Computed values

Task: estimate the SOGGA result for Mg2LaPt intermetallic (Cmcm, orthorhombic).
Answer: calculated band gap 0.0 eV

Task: estimate the PBEsol result for the (010) surface of KAuSe (Cmcm) (12.2 Å film).
Answer: electron affinity 2.5 eV

Q: What does r²SCAN give for Si-site In (4-fold site) in lanthanum gold copper silicide (La2AuCu4Si3) (C222, orthorhombic) (1 in 9)?
A: The density of states within about 0.4 eV of the Fermi level is 0.417 states/eV per atom.

Q: What does MACE-MPA-0 (machine-learned potential) give for the (100) surface of Cs2PdH4 (P42/mnm) (12.2 Å film)?
A: The surface energy is 0.3 J/m².

Task: estimate the RPA@r2SCAN result for As2SO2 (C2, monoclinic) (remark: doubtful: it includes the strain energy of another functional's geometry).
Answer: formation energy -0.9 eV per atom

Q: What does PET-OMAD-S (machine-learned potential) give for the (110) facet of TiTa4W5 intermetallic (P4/mmm, tetragonal) (4.5 Å film)?
A: The surface energy is 2.9 J/m².

Task: estimate the r²SCAN result for the (110) facet of Sc3Ru2Co intermetallic (P4/mmm, tetragonal) (8.9 Å film).
Answer: work function 4.0 eV

Q: What does r²SCAN give for aluminum gallium sulfide (Al2GaS3) (C2/m, monoclinic)?
A: The electron effective mass is 0.78 electron masses.

Task: estimate the rVV10 result for a sheet of zirconium vanadium telluride (ZrV2Te6) (C2/m, monoclinic) (2 layers) (remark: doubtful: the cells may differ in a second way, such as a distortion that only some of them made, so their differences needn't come from the stated change).
Answer: magnetic moment 0.3 μB per atom

Task: estimate the PBEsol result for Ga-site Si (site 1 of 3) in Ga5InP4As2 (C222, orthorhombic) (1 in 10).
Answer: calculated widest gap near the Fermi level 0.702 eV and calculated gap between filled and empty levels 0.000 eV

Task: estimate the HSE06 result for MgHfRhGa intermetallic (F-43m, cubic).
Answer: density of states within about 0.4 eV of the Fermi level 0.347 states/eV per atom

Q: What does r2SCAN+SOC give for yttrium iron iridium silicide (YFeIrSi2) (I-4m2, tetragonal)?
A: The calculated band gap is 0.0 eV.

Q: What does PET-OMat-S (machine-learned potential) give for BiSc4Te2Se (I4/mmm, tetragonal)?
A: The elastic constant C44 is 14.73 GPa, the highest zone-centre vibration of the computed cell is 218.1 cm⁻¹, the energy of mixing from Sc4BiTe3 and Sc4BiSe3 in the I4/mmm structure is 12.09 meV/atom, the Poisson's ratio (Hill average) is 0.304, the longitudinal speed of sound in a polycrystal is 4.048 km/s and the transverse speed of sound in a polycrystal is 2.148 km/s.

Q: What does r2SCAN+SOC give for Mo substituting for Ru in RuB (P-6m2) (1 in 18) (remark: doubtful: it includes the strain energy of another functional's geometry)?
A: The substitution energy is 0.8 eV.

Q: What does LC-ωPBE give for a neutral K-site vacancy in potassium ruthenium bromide (K2RuBr6) (C2/m, monoclinic) (36-atom cell)?
A: The net spin moment of the cell is 9 μB and the largest spin moment on one atom is 2.137 μB.

Task: estimate the HSE06 result for barium nickel oxide (Ba2NiO4) (I4/mmm, tetragonal) (remark: doubtful: it includes the strain energy of another functional's geometry).
Answer: formation energy -1.8 eV per atom